Simulation summary

According to AMSET without the carriers' screening of phonons (r²SCAN's bands fitted to HSE06's, with spin-orbit coupling), orthorhombic In4S3 (space group Pnma) (temperature: 900, bands: hse06, carriers: holes, doping: 19) has a hole mobility at 900 K (AMSET) of 1 cm²/Vs, a second-best-axis μp at 900 K computed with AMSET of 1 cm²/Vs, a Fröhlich scattering fraction for holes in the impurity-free crystal at 900 K of 92 %, a polar optical phonon scattering rate of holes in the pure crystal at 900 K of 1086.6 per ps, a hole mobility at p = 10¹⁹ cm⁻³ and 900 K (AMSET) of 1 cm²/Vs and an AMSET electrical conductivity at 900 K for a hole concentration of 10¹⁹ cm⁻³ of 1 S/cm.
At the AMSET without the carriers' screening of phonons (r²SCAN's bands fitted to HSE06's, with spin-orbit coupling) level, rhombohedral Rh2TiHfLi2GeSi (space group R3m) (temperature: 900, bands: hse06, carriers: holes, doping: 19) shows a hole mobility at 900 K (AMSET) of 8 cm²/Vs, a second-best-axis μp at 900 K computed with AMSET of 8 cm²/Vs, a Fröhlich scattering fraction for holes in the impurity-free crystal at 900 K of 91 %, a polar optical phonon scattering rate of holes in the pure crystal at 900 K of 151.6 per ps, a hole mobility at p = 10¹⁹ cm⁻³ and 900 K (AMSET) of 7 cm²/Vs and an AMSET electrical conductivity at 900 K for a hole concentration of 10¹⁹ cm⁻³ of 12 S/cm.
According to AMSET without the carriers' screening of phonons (r²SCAN's bands fitted to HSE06's, with spin-orbit coupling), orthorhombic SnBaS3 (space group Pnma) (temperature: 900, bands: hse06, carriers: holes, doping: 19) has a hole mobility at 900 K (AMSET) of 2 cm²/Vs, a second-best-axis μp at 900 K computed with AMSET of 2 cm²/Vs, a Fröhlich scattering fraction for holes in the impurity-free crystal at 900 K of 97 %, a polar optical phonon scattering rate of holes in the pure crystal at 900 K of 769.7 per ps, a hole mobility at p = 10¹⁹ cm⁻³ and 900 K (AMSET) of 2 cm²/Vs and an AMSET electrical conductivity at 900 K for a hole concentration of 10¹⁹ cm⁻³ of 3 S/cm.
At the AMSET without the carriers' screening of phonons (r²SCAN's bands fitted to HSE06's, with spin-orbit coupling) level, tetragonal Pb3O4 (trilead tetraoxide) (space group P4_2/mbc) shows a hole mobility at 900 K (AMSET) of 1 cm²/Vs, a p-type PF_max (AMSET, 900 K) of 3.2 μW/(cm K²), an AMSET thermopower at 900 K for 10¹⁹ cm⁻³ hole doping of 552 uV/K, a maximum p-type thermoelectric figure of merit at 900 K (assumed κL) of 0.26, a second-best-axis μp at 900 K computed with AMSET of 1 cm²/Vs and a polar optical phonon scattering rate of holes in the pure crystal at 900 K of 838.0 per ps.
At the AMSET without the carriers' screening of phonons (r²SCAN's bands fitted to HSE06's, with spin-orbit coupling) level, CsAg3S2 (space group P-3m1) (temperature: 900, bands: hse06, carriers: holes, doping: 19) shows a hole mobility at 900 K (AMSET) of 3 cm²/Vs, a second-best-axis μp at 900 K computed with AMSET of 4 cm²/Vs, a Fröhlich scattering fraction for holes in the impurity-free crystal at 900 K of 98 %, a polar optical phonon scattering rate of holes in the pure crystal at 900 K of 619.7 per ps, a hole mobility at p = 10¹⁹ cm⁻³ and 900 K (AMSET) of 3 cm²/Vs and an AMSET electrical conductivity at 900 K for a hole concentration of 10¹⁹ cm⁻³ of 5 S/cm.
At the AMSET without the carriers' screening of phonons (r²SCAN's bands fitted to HSE06's, with spin-orbit coupling) level, BaGe2As2 (space group P42mc) (temperature: 900, bands: hse06, carriers: holes, doping: 19) shows a hole mobility at 900 K (AMSET) of 35 cm²/Vs, a second-best-axis μp at 900 K computed with AMSET of 36 cm²/Vs, a Fröhlich scattering fraction for holes in the impurity-free crystal at 900 K of 98 %, a polar optical phonon scattering rate of holes in the pure crystal at 900 K of 135.4 per ps, a hole mobility at p = 10¹⁹ cm⁻³ and 900 K (AMSET) of 32 cm²/Vs and an AMSET electrical conductivity at 900 K for a hole concentration of 10¹⁹ cm⁻³ of 52 S/cm.
At the AMSET without the carriers' screening of phonons (r²SCAN's bands fitted to HSE06's, with spin-orbit coupling) level, orthorhombic InY3Te6 (space group Cmc2_1) (temperature: 900, bands: hse06, carriers: holes, doping: 19) shows a hole mobility at 900 K (AMSET) of 9 cm²/Vs, a second-best-axis μp at 900 K computed with AMSET of 6 cm²/Vs, a Fröhlich scattering fraction for holes in the impurity-free crystal at 900 K of 94 %, a polar optical phonon scattering rate of holes in the pure crystal at 900 K of 239.3 per ps, a hole mobility at p = 10¹⁹ cm⁻³ and 900 K (AMSET) of 8 cm²/Vs and an AMSET electrical conductivity at 900 K for a hole concentration of 10¹⁹ cm⁻³ of 13 S/cm.
According to AMSET without the carriers' screening of phonons (r²SCAN's bands fitted to HSE06's, with spin-orbit coupling), hexagonal antiperovskite BiBa3N (temperature: 900, bands: hse06, carriers: holes, doping: 19) has a hole mobility at 900 K (AMSET) of 14 cm²/Vs, a second-best-axis μp at 900 K computed with AMSET of 17 cm²/Vs, a Fröhlich scattering fraction for holes in the impurity-free crystal at 900 K of 98 %, a polar optical phonon scattering rate of holes in the pure crystal at 900 K of 288.4 per ps, a hole mobility at p = 10¹⁹ cm⁻³ and 900 K (AMSET) of 14 cm²/Vs and an AMSET electrical conductivity at 900 K for a hole concentration of 10¹⁹ cm⁻³ of 22 S/cm.
At the AMSET without the carriers' screening of phonons (r²SCAN's bands fitted to HSE06's, with spin-orbit coupling) level, Pb2SeS (space group R-3m) (temperature: 900, bands: hse06, carriers: holes, doping: 19) shows a hole mobility at 900 K (AMSET) of 60 cm²/Vs, a second-best-axis μp at 900 K computed with AMSET of 62 cm²/Vs, a Fröhlich scattering fraction for holes in the impurity-free crystal at 900 K of 97 %, a polar optical phonon scattering rate of holes in the pure crystal at 900 K of 161.8 per ps, a hole mobility at p = 10¹⁹ cm⁻³ and 900 K (AMSET) of 57 cm²/Vs and an AMSET electrical conductivity at 900 K for a hole concentration of 10¹⁹ cm⁻³ of 106 S/cm.
At the AMSET without the carriers' screening of phonons (r²SCAN's bands fitted to HSE06's, with spin-orbit coupling) level, orthorhombic Ga2Se5 (space group Pnn2) (temperature: 900, bands: hse06, carriers: holes, doping: 19) shows a hole mobility at 900 K (AMSET) of 3 cm²/Vs, a second-best-axis μp at 900 K computed with AMSET of 3 cm²/Vs, a Fröhlich scattering fraction for holes in the impurity-free crystal at 900 K of 96 %, a polar optical phonon scattering rate of holes in the pure crystal at 900 K of 343.8 per ps, a hole mobility at p = 10¹⁹ cm⁻³ and 900 K (AMSET) of 2 cm²/Vs and an AMSET electrical conductivity at 900 K for a hole concentration of 10¹⁹ cm⁻³ of 4 S/cm.
At the AMSET without the carriers' screening of phonons (r²SCAN's bands fitted to HSE06's, with spin-orbit coupling) level, MgSnSb2 (space group I-42d) (temperature: 900, bands: hse06, carriers: holes, doping: 19) shows a hole mobility at 900 K (AMSET) of 67 cm²/Vs, a second-best-axis μp at 900 K computed with AMSET of 65 cm²/Vs, a Fröhlich scattering fraction for holes in the impurity-free crystal at 900 K of 82 %, a polar optical phonon scattering rate of holes in the pure crystal at 900 K of 44.4 per ps, a hole mobility at p = 10¹⁹ cm⁻³ and 900 K (AMSET) of 53 cm²/Vs and an AMSET electrical conductivity at 900 K for a hole concentration of 10¹⁹ cm⁻³ of 85 S/cm.
At the AMSET without the carriers' screening of phonons (r²SCAN's bands fitted to HSE06's, with spin-orbit coupling) level, tetragonal MgAg2GeTe4 (space group I-4) shows a hole mobility at 900 K (AMSET) of 25 cm²/Vs, a p-type PF_max (AMSET, 900 K) of 20.1 μW/(cm K²), an AMSET thermopower at 900 K for 10¹⁹ cm⁻³ hole doping of 439 uV/K, a second-best-axis μp at 900 K computed with AMSET of 24 cm²/Vs, a polar optical phonon scattering rate of holes in the pure crystal at 900 K of 86.3 per ps and a Fröhlich scattering fraction for holes in the impurity-free crystal at 900 K of 88 %.
According to AMSET without the carriers' screening of phonons (r²SCAN's bands fitted to HSE06's, with spin-orbit coupling), rhombohedral ZrIBr (space group R3m) (temperature: 900, bands: hse06, carriers: holes, doping: 19) has a hole mobility at 900 K (AMSET) of 135 cm²/Vs, a second-best-axis μp at 900 K computed with AMSET of 202 cm²/Vs, a Fröhlich scattering fraction for holes in the impurity-free crystal at 900 K of 65 %, a polar optical phonon scattering rate of holes in the pure crystal at 900 K of 12.1 per ps, a hole mobility at p = 10¹⁹ cm⁻³ and 900 K (AMSET) of 67 cm²/Vs and an AMSET electrical conductivity at 900 K for a hole concentration of 10¹⁹ cm⁻³ of 108 S/cm.
At the AMSET without the carriers' screening of phonons (r²SCAN's bands fitted to HSE06's, with spin-orbit coupling) level, ZnTeO4 (space group P2/c) shows a hole mobility at 900 K (AMSET) of 0.0 cm²/Vs, a p-type PF_max (AMSET, 900 K) of 2.1 μW/(cm K²), an AMSET thermopower at 900 K for 10¹⁹ cm⁻³ hole doping of 611 uV/K, a maximum p-type thermoelectric figure of merit at 900 K (assumed κL) of 0.18, a second-best-axis μp at 900 K computed with AMSET of 0.0 cm²/Vs and a polar optical phonon scattering rate of holes in the pure crystal at 900 K of 1230.2 per ps.